Relaxed structures from a DFT study of interstitial O at the Σ3 (111)[1-10] symmetric tilt grain boundary in diamond-cubic Si

They can include metastable forms and reference structures, such as a clean host or a free molecule. Learned potentials proposed many of the starting structures, and made any amorphous part.

A periodic cell (OSi216), relaxed in r2SCAN:
217
Lattice="16.3327 0 0 0 16.3327 0 0 0 16.3327" pbc="T T T"
Si 13.62 0.007 0.023
Si 5.431 2.714 0.004
Si 10.888 2.725 0
Si 16.328 2.706 0.026
Si 2.718 5.441 0
Si 13.612 5.445 0
Si 13.616 10.899 0.003
Si 10.89 13.615 -0.001
Si 1.61 14.743 1.105
Si 6.824 9.51 1.349
Si 4.149 12.186 1.326
Si 4.067 1.335 1.353
Si 9.523 1.366 1.359
Si 14.851 1.477 1.403
Si 1.352 4.086 1.366
Si 6.799 4.081 1.357
Si 12.199 4.136 1.36
Si 4.082 6.803 1.357
Si 9.514 6.818 1.355
Si 14.968 6.81 1.36
Si 1.365 9.525 1.352
Si 12.251 9.533 1.357
Si 9.53 12.251 1.357
Si 14.991 12.259 1.356
Si 6.809 14.969 1.351
Si 12.245 14.98 1.364
O 0.728 15.79 1.952
Si 10.882 0.009 2.725
Si 2.694 2.706 2.721
Si 8.16 2.725 2.72
Si 5.438 5.441 2.72
Si 10.857 5.477 2.728
Si 16.325 5.452 2.725
Si 2.722 8.166 2.718
Si 8.167 8.166 2.721
Si 13.608 8.172 2.72
Si 0.004 10.886 2.714
Si 5.479 10.856 2.714
Si 10.891 10.894 2.719
Si 2.808 13.521 2.688
Si 8.167 13.612 2.717
Si 13.62 13.632 2.718
Si 5.445 16.328 2.712
Si 13.521 2.814 2.756
Si 16.091 0.261 2.955
Si 6.8 1.361 4.078
Si 12.216 1.384 4.099
Si 4.072 4.072 4.071
Si 9.511 4.095 4.084
Si 14.948 4.122 4.102
Si 1.358 6.81 4.082
Si 6.797 6.809 4.078
Si 12.236 6.825 4.085
Si 4.081 9.532 4.076
Si 9.523 9.537 4.079
Si 14.972 9.532 4.079
Si 1.361 12.259 4.061
Si 6.8 12.256 4.077
Si 12.258 12.258 4.073
Si 4.067 14.975 4.059
Si 9.524 14.976 4.082
Si 1.318 1.471 4.194
Si 14.888 15.002 4.163
Si 2.696 0.007 5.432
Si 8.161 0.004 5.442
Si 5.437 2.721 5.438
Si 2.718 5.444 5.438
Si 8.153 5.453 5.446
Si 5.439 8.171 5.439
Si 10.88 8.182 5.446
Si 16.33 8.172 5.443
Si 2.715 10.899 5.435
Si 8.162 10.898 5.439
Si 13.612 10.896 5.438
Si -0.001 13.631 5.432
Si 5.431 13.622 5.434
Si 10.891 13.617 5.438
Si 13.549 0.033 5.502
Si 10.863 2.74 5.458
Si 16.296 2.809 5.525
Si 13.592 5.474 5.459
Si 4.074 1.358 6.794
Si 9.511 1.368 6.812
Si 14.952 1.383 6.834
Si 1.357 4.133 6.848
Si 6.795 4.085 6.801
Si 12.239 4.095 6.812
Si 4.081 6.806 6.796
Si 9.522 6.812 6.803
Si 14.966 6.825 6.815
Si 1.361 9.533 6.8
Si 6.804 9.531 6.797
Si 12.248 9.539 6.803
Si 4.079 12.255 6.797
Si 9.529 12.255 6.797
Si 14.977 12.258 6.794
Si 1.354 14.98 6.807
Si 6.799 14.974 6.798
Si 12.217 14.98 6.834
Si 5.439 0.004 8.159
Si 10.87 0.011 8.181
Si 16.326 0.009 8.169
Si 2.717 2.725 8.163
Si 8.154 2.729 8.169
Si 13.594 2.74 8.187
Si 5.439 5.447 8.162
Si 10.88 5.454 8.171
Si 16.323 5.475 8.192
Si 2.72 8.166 8.157
Si 8.163 8.172 8.163
Si 13.604 8.182 8.171
Si -0.002 10.894 8.16
Si 5.444 10.891 8.154
Si 10.887 10.897 8.163
Si 2.719 13.615 8.161
Si 8.168 13.615 8.156
Si 13.612 13.617 8.16
Si 1.359 1.366 9.527
Si 6.798 1.363 9.526
Si 12.239 1.367 9.539
Si 4.081 4.083 9.523
Si 9.522 4.087 9.529
Si 14.967 4.095 9.54
Si 1.363 6.816 9.534
Si 6.804 6.806 9.522
Si 12.247 6.812 9.529
Si 4.087 9.523 9.512
Si 9.529 9.53 9.522
Si 14.972 9.537 9.528
Si 6.811 12.248 9.512
Si 1.361 12.251 9.521
Si 12.254 12.255 9.522
Si 4.084 14.973 9.52
Si 9.526 14.972 9.525
Si 14.969 14.976 9.527
Si 2.724 0.001 10.883
Si 8.179 0.006 10.872
Si 13.609 0.004 10.89
Si 5.439 2.725 10.887
Si 10.882 2.729 10.897
Si 16.331 2.725 10.891
Si 2.72 5.44 10.886
Si 8.163 5.447 10.888
Si 13.605 5.452 10.897
Si 5.444 8.165 10.882
Si 10.888 8.172 10.888
Si 16.329 8.164 10.882
Si 2.725 10.879 10.869
Si 8.17 10.89 10.881
Si 13.611 10.898 10.888
Si 0.001 13.612 10.883
Si 5.455 13.609 10.869
Si 10.895 13.615 10.884
Si 4.081 1.361 12.248
Si 6.803 4.082 12.247
Si 4.086 6.797 12.242
Si 9.529 6.806 12.247
Si 1.369 9.507 12.224
Si 6.811 9.523 12.239
Si 12.254 9.531 12.246
Si 4.099 12.235 12.22
Si 9.539 12.248 12.24
Si 1.366 14.968 12.242
Si 6.838 14.965 12.213
Si 9.525 1.363 12.252
Si 14.973 1.361 12.251
Si 1.361 4.08 12.253
Si 12.249 4.085 12.255
Si 14.972 6.808 12.254
Si 14.974 12.256 12.25
Si 12.253 14.974 12.252
Si 5.497 0.001 13.554
Si 10.892 0.004 13.612
Si 2.713 2.714 13.62
Si 8.164 2.725 13.611
Si 13.613 2.721 13.614
Si 5.442 5.438 13.609
Si 10.888 5.447 13.612
Si 16.331 5.441 13.613
Si 2.724 8.154 13.599
Si 8.169 8.165 13.607
Si 13.611 8.171 13.611
Si 0.003 10.853 13.569
Si 5.452 10.882 13.598
Si 10.896 10.891 13.607
Si 2.743 13.592 13.573
Si 8.181 13.609 13.597
Si 13.618 13.623 13.621
Si 0.006 16.328 13.607
Si 1.393 12.181 14.897
Si 4.178 14.937 14.873
Si 1.365 1.334 14.985
Si 6.804 1.361 14.969
Si 12.258 1.358 14.978
Si 4.078 4.079 14.973
Si 9.528 4.083 14.969
Si 14.98 4.072 14.979
Si 1.361 6.803 14.969
Si 6.809 6.797 14.964
Si 12.254 6.806 14.969
Si 4.097 9.507 14.954
Si 9.538 9.523 14.964
Si 14.975 9.532 14.969
Si 6.83 12.235 14.953
Si 12.254 12.255 14.972
Si 9.531 14.973 14.967
Si 14.994 14.975 14.985
Si 0.033 13.515 16.237
Si 2.845 16.286 16.207
Si 8.168 0.001 16.327
Si 8.165 5.441 16.331
Si 0 8.166 16.328
Si 5.452 8.154 16.326
Si 10.893 8.166 16.331
Si 2.739 10.861 16.311
Si 8.181 10.88 16.325
Si 5.477 13.593 16.308

A periodic cell (OSi216), relaxed in r2SCAN:
217
Lattice="16.3327 0 0 0 16.3327 0 0 0 16.3327" pbc="T T T"
Si 13.622 0.008 0.025
Si 5.433 2.715 0.004
Si 10.888 2.725 0
Si 16.328 2.707 0.027
Si 2.718 5.441 0.001
Si 13.611 5.445 0
Si 13.617 10.899 0.003
Si 10.891 13.615 0
Si 1.605 14.742 1.102
Si 6.822 9.512 1.35
Si 4.145 12.191 1.327
Si 4.07 1.335 1.353
Si 9.524 1.366 1.359
Si 14.847 1.483 1.407
Si 1.352 4.086 1.366
Si 6.799 4.081 1.357
Si 12.197 4.139 1.36
Si 4.082 6.803 1.357
Si 9.513 6.82 1.355
Si 14.968 6.811 1.36
Si 1.366 9.525 1.352
Si 12.252 9.533 1.357
Si 9.53 12.251 1.357
Si 14.993 12.26 1.355
Si 6.81 14.969 1.352
Si 12.246 14.981 1.365
O 0.683 15.781 1.916
Si 10.882 0.009 2.725
Si 2.696 2.707 2.72
Si 8.161 2.726 2.72
Si 5.439 5.441 2.72
Si 10.855 5.48 2.729
Si 16.325 5.452 2.726
Si 2.723 8.166 2.718
Si 8.166 8.168 2.721
Si 13.608 8.173 2.72
Si 0.004 10.886 2.714
Si 5.476 10.859 2.714
Si 10.892 10.894 2.719
Si 2.804 13.527 2.691
Si 8.168 13.612 2.718
Si 13.622 13.633 2.718
Si 5.446 16.329 2.713
Si 13.516 2.819 2.757
Si 16.088 0.26 2.952
Si 6.801 1.361 4.078
Si 12.216 1.384 4.1
Si 4.073 4.072 4.071
Si 9.511 4.096 4.084
Si 14.949 4.122 4.102
Si 1.358 6.81 4.082
Si 6.797 6.809 4.078
Si 12.237 6.825 4.085
Si 4.08 9.533 4.076
Si 9.523 9.537 4.079
Si 14.973 9.532 4.079
Si 1.36 12.26 4.062
Si 6.801 12.256 4.077
Si 12.259 12.259 4.072
Si 4.07 14.976 4.061
Si 9.524 14.976 4.082
Si 1.322 1.463 4.187
Si 14.888 15.003 4.166
Si 2.699 0.006 5.434
Si 8.162 0.004 5.442
Si 5.437 2.721 5.438
Si 2.719 5.444 5.438
Si 8.154 5.453 5.446
Si 5.439 8.172 5.439
Si 10.88 8.182 5.447
Si 16.331 8.172 5.443
Si 2.715 10.899 5.436
Si 8.163 10.897 5.439
Si 13.613 10.896 5.439
Si -0.001 13.631 5.434
Si 5.432 13.622 5.434
Si 10.891 13.617 5.438
Si 13.548 0.034 5.503
Si 10.862 2.74 5.459
Si 16.298 2.803 5.519
Si 13.593 5.474 5.46
Si 4.075 1.358 6.795
Si 9.511 1.368 6.813
Si 14.953 1.383 6.833
Si 1.357 4.129 6.844
Si 6.795 4.086 6.802
Si 12.239 4.095 6.812
Si 4.081 6.806 6.796
Si 9.522 6.812 6.804
Si 14.966 6.825 6.815
Si 1.361 9.533 6.8
Si 6.804 9.531 6.797
Si 12.248 9.54 6.803
Si 4.079 12.255 6.797
Si 9.529 12.255 6.796
Si 14.977 12.258 6.795
Si 1.355 14.98 6.807
Si 6.8 14.974 6.799
Si 12.216 14.98 6.834
Si 5.44 0.004 8.16
Si 10.87 0.011 8.182
Si 16.326 0.009 8.169
Si 2.717 2.725 8.163
Si 8.154 2.73 8.17
Si 13.594 2.739 8.187
Si 5.438 5.447 8.162
Si 10.88 5.454 8.171
Si 16.323 5.472 8.189
Si 2.72 8.165 8.157
Si 8.163 8.172 8.163
Si 13.604 8.182 8.171
Si -0.001 10.894 8.161
Si 5.444 10.891 8.154
Si 10.888 10.897 8.163
Si 2.72 13.615 8.162
Si 8.169 13.615 8.156
Si 13.612 13.618 8.161
Si 1.359 1.366 9.528
Si 6.799 1.363 9.527
Si 12.24 1.367 9.539
Si 4.081 4.083 9.523
Si 9.523 4.087 9.529
Si 14.968 4.094 9.539
Si 1.363 6.814 9.533
Si 6.804 6.806 9.522
Si 12.248 6.812 9.529
Si 4.088 9.523 9.512
Si 9.529 9.53 9.522
Si 14.972 9.537 9.528
Si 6.812 12.247 9.512
Si 1.361 12.251 9.521
Si 12.253 12.255 9.522
Si 4.084 14.973 9.521
Si 9.527 14.972 9.526
Si 14.97 14.976 9.527
Si 2.724 0.001 10.883
Si 8.179 0.006 10.873
Si 13.61 0.004 10.891
Si 5.438 2.725 10.888
Si 10.883 2.729 10.897
Si 16.331 2.725 10.891
Si 2.72 5.44 10.886
Si 8.163 5.447 10.888
Si 13.606 5.452 10.897
Si 5.444 8.164 10.882
Si 10.888 8.172 10.888
Si 16.329 8.162 10.88
Si 2.726 10.879 10.869
Si 8.17 10.89 10.882
Si 13.611 10.898 10.888
Si 0.001 13.611 10.883
Si 5.455 13.609 10.869
Si 10.895 13.615 10.885
Si 4.081 1.361 12.248
Si 6.803 4.082 12.247
Si 4.086 6.797 12.242
Si 9.529 6.806 12.247
Si 1.369 9.505 12.222
Si 6.812 9.523 12.24
Si 12.254 9.531 12.247
Si 4.099 12.234 12.22
Si 9.539 12.248 12.241
Si 14.974 12.256 12.25
Si 1.367 14.968 12.242
Si 6.837 14.965 12.214
Si 9.526 1.363 12.253
Si 14.974 1.36 12.252
Si 1.361 4.08 12.253
Si 12.25 4.085 12.256
Si 14.972 6.808 12.254
Si 12.254 14.974 12.253
Si 5.496 0.001 13.555
Si 10.893 0.004 13.613
Si 2.712 2.714 13.622
Si 8.164 2.725 13.611
Si 13.614 2.721 13.615
Si 5.442 5.438 13.609
Si 10.889 5.447 13.612
Si 16.331 5.441 13.613
Si 2.724 8.154 13.599
Si 8.17 8.165 13.607
Si 13.611 8.171 13.611
Si 0.003 10.85 13.565
Si 5.453 10.882 13.599
Si 10.897 10.892 13.608
Si 2.743 13.592 13.572
Si 8.181 13.609 13.598
Si 13.619 13.623 13.622
Si 0.007 16.328 13.607
Si 1.394 12.176 14.891
Si 4.176 14.937 14.875
Si 1.365 1.334 14.987
Si 6.804 1.361 14.969
Si 12.259 1.357 14.979
Si 4.078 4.079 14.973
Si 9.528 4.082 14.969
Si 14.98 4.072 14.98
Si 1.361 6.803 14.969
Si 6.809 6.797 14.965
Si 12.254 6.806 14.969
Si 4.098 9.507 14.954
Si 9.538 9.524 14.964
Si 14.975 9.531 14.969
Si 6.83 12.235 14.954
Si 12.255 12.256 14.972
Si 9.531 14.973 14.968
Si 14.996 14.974 14.987
Si 0.037 13.508 16.231
Si 2.845 16.287 16.21
Si 8.168 0.002 16.328
Si 8.166 5.441 16.331
Si 0 8.166 16.328
Si 5.452 8.155 16.327
Si 10.893 8.167 16.331
Si 2.74 10.861 16.311
Si 8.181 10.88 16.326
Si 5.477 13.594 16.309

A periodic cell (OSi216), relaxed in r2SCAN:
217
Lattice="16.3327 0 0 0 16.3327 0 0 0 16.3327" pbc="T T T"
Si 13.618 0.003 0.015
Si 0 2.714 0.016
Si 5.43 2.717 0.007
Si 10.89 2.723 0.002
Si 2.719 5.445 0
Si 8.167 5.44 0
Si 13.613 5.444 0.002
Si 10.895 8.167 0
Si 13.617 10.904 0.006
Si 10.89 13.616 -0.001
Si 1.615 14.727 1.128
Si 6.838 9.497 1.35
Si 4.178 12.158 1.321
Si 4.065 1.341 1.359
Si 9.524 1.366 1.36
Si 14.887 1.446 1.386
Si 1.354 4.09 1.365
Si 6.799 4.082 1.359
Si 12.217 4.118 1.364
Si 4.083 6.804 1.358
Si 9.526 6.808 1.357
Si 14.969 6.811 1.36
Si 1.366 9.526 1.353
Si 12.252 9.535 1.359
Si 9.53 12.251 1.358
Si 14.991 12.267 1.36
Si 6.809 14.968 1.353
Si 12.244 14.981 1.364
O 0.781 15.621 2.176
Si 10.882 0.009 2.726
Si 2.694 2.714 2.725
Si 8.161 2.726 2.721
Si 5.439 5.443 2.721
Si 10.87 5.465 2.728
Si 16.326 5.453 2.726
Si 2.724 8.167 2.719
Si 8.179 8.156 2.723
Si 13.609 8.174 2.721
Si 5.497 10.838 2.718
Si 0.006 10.89 2.713
Si 10.891 10.895 2.721
Si 2.844 13.489 2.671
Si 8.168 13.611 2.719
Si 13.618 13.638 2.724
Si 5.444 16.328 2.712
Si 13.549 2.786 2.751
Si 16.097 0.245 2.978
Si 6.799 1.361 4.078
Si 12.218 1.383 4.1
Si 4.073 4.077 4.074
Si 9.512 4.096 4.085
Si 14.951 4.119 4.101
Si 1.359 6.812 4.083
Si 6.798 6.809 4.08
Si 12.238 6.824 4.085
Si 4.082 9.531 4.078
Si 9.525 9.537 4.08
Si 14.973 9.535 4.078
Si 1.366 12.267 4.052
Si 6.803 12.254 4.078
Si 12.257 12.261 4.075
Si 4.065 14.97 4.051
Si 9.523 14.976 4.083
Si 1.313 1.485 4.197
Si 14.859 15.016 4.186
Si 2.692 0.007 5.423
Si 8.16 0.004 5.442
Si 5.436 2.721 5.438
Si 2.718 5.447 5.442
Si 8.154 5.453 5.447
Si 5.439 8.171 5.442
Si 10.882 8.181 5.447
Si 16.331 8.175 5.443
Si 2.714 10.903 5.432
Si 8.164 10.896 5.442
Si 13.613 10.898 5.438
Si 5.43 13.622 5.431
Si 10.888 13.618 5.442
Si 16.33 13.641 5.423
Si 13.528 0.038 5.524
Si 10.864 2.741 5.457
Si 16.295 2.816 5.533
Si 13.593 5.472 5.457
Si 4.071 1.355 6.789
Si 9.511 1.368 6.812
Si 14.949 1.386 6.839
Si 6.795 4.085 6.802
Si 12.239 4.096 6.812
Si 4.082 6.807 6.8
Si 9.522 6.813 6.804
Si 14.967 6.824 6.813
Si 1.361 9.536 6.798
Si 6.804 9.532 6.799
Si 12.249 9.54 6.803
Si 4.078 12.257 6.796
Si 9.528 12.254 6.8
Si 14.98 12.263 6.789
Si 1.352 14.983 6.803
Si 6.798 14.974 6.798
Si 12.204 14.978 6.849
Si 1.358 4.137 6.854
Si 5.438 0.004 8.158
Si 10.86 0.012 8.191
Si 16.325 0.01 8.169
Si 2.719 2.723 8.162
Si 8.154 2.729 8.169
Si 13.592 2.743 8.192
Si 5.439 5.447 8.164
Si 10.88 5.455 8.171
Si 16.323 5.479 8.195
Si 2.72 8.17 8.158
Si 8.163 8.172 8.164
Si 13.605 8.181 8.17
Si -0.002 10.897 8.158
Si 5.442 10.893 8.155
Si 10.889 10.896 8.164
Si 2.718 13.617 8.158
Si 8.165 13.615 8.157
Si 13.613 13.617 8.161
Si 1.358 1.367 9.527
Si 6.797 1.363 9.525
Si 12.236 1.369 9.542
Si 4.082 4.081 9.523
Si 9.522 4.087 9.529
Si 14.966 4.099 9.542
Si 1.363 6.821 9.536
Si 6.804 6.806 9.523
Si 12.248 6.813 9.529
Si 4.086 9.526 9.514
Si 9.529 9.531 9.523
Si 14.973 9.538 9.526
Si 6.809 12.249 9.514
Si 1.361 12.253 9.52
Si 12.255 12.254 9.523
Si 4.082 14.974 9.52
Si 9.517 14.972 9.533
Si 14.969 14.977 9.527
Si 2.723 0.002 10.883
Si 8.169 0.006 10.88
Si 13.608 0.004 10.89
Si 5.44 2.724 10.888
Si 10.88 2.731 10.899
Si 16.331 2.727 10.89
Si 2.72 5.442 10.883
Si 8.163 5.447 10.889
Si 13.604 5.455 10.899
Si 5.444 8.166 10.882
Si 10.888 8.172 10.889
Si 16.329 8.169 10.884
Si 2.724 10.883 10.872
Si 8.169 10.891 10.882
Si 13.612 10.896 10.889
Si 0 13.613 10.883
Si 5.452 13.611 10.872
Si 10.894 13.615 10.883
Si 4.082 1.361 12.249
Si 14.972 1.363 12.249
Si 6.804 4.081 12.248
Si 4.087 6.797 12.241
Si 9.529 6.806 12.248
Si 1.369 9.512 12.228
Si 6.811 9.524 12.24
Si 12.254 9.531 12.248
Si 4.097 12.238 12.224
Si 9.539 12.248 12.24
Si 14.975 12.254 12.25
Si 1.366 14.97 12.242
Si 6.827 14.966 12.224
Si 9.523 1.363 12.254
Si 1.361 4.084 12.25
Si 12.248 4.087 12.257
Si 14.972 6.812 12.255
Si 12.251 14.974 12.25
Si 5.483 -0.001 13.569
Si 10.891 0.004 13.611
Si 2.715 2.719 13.616
Si 8.163 2.724 13.615
Si 13.613 2.722 13.613
Si -0.001 5.444 13.611
Si 5.443 5.438 13.609
Si 10.888 5.447 13.614
Si 2.725 8.154 13.597
Si 8.169 8.165 13.607
Si 13.612 8.173 13.615
Si 0.004 10.857 13.575
Si 5.452 10.883 13.599
Si 10.897 10.891 13.608
Si 2.74 13.596 13.578
Si 8.181 13.609 13.596
Si 13.616 13.62 13.616
Si 0.004 16.331 13.603
Si 1.391 12.188 14.905
Si 4.156 14.942 14.897
Si 1.362 1.344 14.976
Si 6.801 1.361 14.973
Si 12.257 1.358 14.975
Si 4.079 4.081 14.973
Si 9.529 4.082 14.972
Si 14.978 4.077 14.976
Si 1.361 6.805 14.968
Si 6.811 6.796 14.965
Si 12.254 6.806 14.972
Si 4.098 9.505 14.952
Si 9.539 9.524 14.965
Si 14.974 9.535 14.973
Si 6.831 12.236 14.952
Si 12.254 12.256 14.973
Si 9.53 14.974 14.968
Si 14.989 14.974 14.977
Si 0.029 13.529 16.241
Si 2.815 16.301 16.23
Si 8.168 0.002 16.329
Si 0.001 8.168 16.329
Si 5.454 8.154 16.326
Si 2.742 10.858 16.31
Si 8.182 10.88 16.326
Si 5.478 13.592 16.309

A periodic cell (OSi180), relaxed in r2SCAN:
181
Lattice="11.549 0 0 5.7745 10.0017 0 0 0 31.4711" pbc="T T T"
Si 3.853 1.116 1.177
Si 7.701 1.115 1.177
Si 11.552 1.116 1.176
Si 5.778 4.449 1.182
Si 9.627 4.449 1.178
Si 13.477 4.449 1.178
Si 7.702 7.783 1.179
Si 11.551 7.783 1.179
Si 15.401 7.783 1.18
Si 1.928 0.007 1.963
Si 5.777 0.005 1.966
Si 9.627 0.006 1.963
Si 3.852 3.339 1.967
Si 7.703 3.338 1.968
Si 11.552 3.34 1.966
Si 5.778 6.673 1.969
Si 9.627 6.673 1.968
Si 13.476 6.673 1.968
Si 1.929 0.016 4.316
Si 5.777 0.013 4.319
Si 9.626 0.016 4.315
Si 3.853 3.348 4.322
Si 7.702 3.347 4.322
Si 11.552 3.348 4.321
Si 5.778 6.682 4.324
Si 9.626 6.68 4.323
Si 13.477 6.68 4.322
Si 1.928 2.238 5.105
Si 5.777 2.236 5.106
Si 9.628 2.237 5.105
Si 3.853 5.57 5.108
Si 7.702 5.569 5.108
Si 11.552 5.571 5.107
Si 5.777 8.911 5.096
Si 9.626 8.906 5.102
Si 13.477 8.906 5.101
Si 5.777 8.925 7.449
Si 1.93 2.248 7.461
Si 5.778 2.243 7.463
Si 9.628 2.246 7.461
Si 3.854 5.579 7.465
Si 7.701 5.576 7.466
Si 11.552 5.579 7.464
Si 9.625 8.914 7.457
Si 13.478 8.915 7.456
Si 3.852 1.134 8.248
Si 7.704 1.134 8.247
Si 7.693 7.807 8.229
Si 11.552 7.806 8.239
Si 15.409 7.809 8.232
Si 11.555 1.144 8.252
Si 5.776 4.464 8.253
Si 9.629 4.466 8.252
Si 13.477 4.469 8.252
Si 3.851 1.139 10.605
Si 7.707 1.139 10.604
Si 11.559 1.16 10.613
Si 5.774 4.466 10.612
Si 9.63 4.473 10.61
Si 13.478 4.48 10.611
Si 7.685 7.815 10.579
Si 11.551 7.815 10.592
Si 15.417 7.821 10.583
Si 9.608 6.711 11.344
Si 1.925 0.028 11.387
Si 5.779 0.033 11.387
Si 9.639 0.037 11.384
Si 3.846 3.358 11.401
Si 7.705 3.36 11.394
Si 11.558 3.38 11.427
Si 5.775 6.692 11.384
Si 13.494 6.718 11.355
Si 1.916 0.04 13.743
Si 5.78 0.037 13.743
Si 9.651 0.051 13.739
Si 5.769 6.688 13.741
Si 9.585 6.739 13.681
Si 13.504 6.744 13.697
Si 3.839 3.354 13.76
Si 7.705 3.358 13.751
Si 11.559 3.42 13.8
Si 11.538 5.711 14.432
Si 5.774 2.256 14.541
Si 9.642 2.267 14.55
Si 3.836 5.583 14.529
Si 7.703 5.584 14.522
Si 5.781 8.908 14.534
Si 9.621 8.933 14.525
Si 13.499 8.954 14.523
Si 1.914 2.244 14.572
Si 11.608 5.912 16.769
Si 1.994 2.011 16.94
Si 9.609 2.206 16.922
Si 5.755 2.252 16.918
Si 3.796 5.56 16.905
Si 7.699 5.551 16.899
Si 9.684 8.842 16.9
Si 5.789 8.852 16.91
Si 13.533 9.013 16.898
O 12.021 4.4 17.185
Si 5.79 0.025 17.701
Si 9.678 0.018 17.72
Si 3.805 3.322 17.706
Si 7.697 3.334 17.709
Si 5.752 6.626 17.694
Si 9.618 6.651 17.708
Si 13.524 6.848 17.691
Si 7.763 9.848 17.723
Si 11.614 2.963 17.816
Si 13.463 6.657 20.042
Si 11.548 3.226 20.137
Si 3.845 3.311 20.058
Si 7.698 3.317 20.063
Si 5.774 6.64 20.054
Si 9.643 6.631 20.063
Si 7.719 9.941 20.077
Si 11.556 9.989 20.057
Si 15.404 9.97 20.074
Si 3.854 1.087 20.846
Si 7.706 1.093 20.846
Si 5.77 4.422 20.847
Si 9.632 4.405 20.848
Si 13.465 4.42 20.826
Si 15.395 7.744 20.848
Si 11.552 7.767 20.846
Si 11.563 1.021 20.906
Si 7.709 7.725 20.859
Si 3.854 1.09 23.204
Si 7.705 1.092 23.204
Si 11.56 1.06 23.246
Si 5.775 4.424 23.205
Si 9.629 4.419 23.205
Si 13.473 4.43 23.189
Si 7.704 7.743 23.214
Si 11.551 7.762 23.203
Si 15.401 7.754 23.206
Si 1.931 2.206 23.988
Si 5.778 2.202 23.99
Si 9.632 2.196 23.993
Si 3.848 5.533 23.99
Si 7.703 5.525 23.997
Si 11.552 5.538 23.986
Si 5.78 8.845 24.014
Si 9.626 8.869 23.99
Si 13.477 8.871 23.989
Si 1.93 2.21 26.346
Si 5.778 2.208 26.347
Si 9.628 2.206 26.349
Si 3.851 5.54 26.347
Si 11.552 5.543 26.344
Si 9.627 8.875 26.346
Si 13.477 8.876 26.346
Si 7.702 5.537 26.352
Si 5.778 8.863 26.364
Si 3.853 3.32 27.133
Si 7.703 3.316 27.135
Si 11.553 3.321 27.13
Si 5.777 6.644 27.141
Si 9.627 6.653 27.131
Si 13.476 6.654 27.131
Si 7.702 9.988 27.131
Si 11.551 9.987 27.13
Si 15.402 9.985 27.133
Si 3.853 3.328 29.487
Si 7.702 3.326 29.489
Si 11.552 3.328 29.485
Si 5.777 6.657 29.493
Si 9.627 6.661 29.486
Si 13.476 6.661 29.486
Si 7.703 9.996 29.485
Si 11.552 9.995 29.485
Si 15.401 9.994 29.487
Si 3.853 1.106 30.273
Si 7.702 1.105 30.275
Si 11.552 1.107 30.272
Si 5.778 4.437 30.279
Si 9.627 4.44 30.274
Si 13.477 4.44 30.274
Si 7.702 7.773 30.274
Si 11.551 7.773 30.275
Si 15.401 7.772 30.276
